Calculated properties

Task: estimate the PBE result for ZrMoN$_2$ (P-6m2, hexagonal) (uniaxially strained by +1% along [1-100]).
Answer: lattice constant a 3.025 Å, lattice constant c 5.626 Å, density 8.061 g/cm³, mean distance to the nearest neighbour 2.199 Å, shortest distance from N to its first shell of neighbours 2.161 Å and longest distance from N to its first shell of neighbours 2.570 Å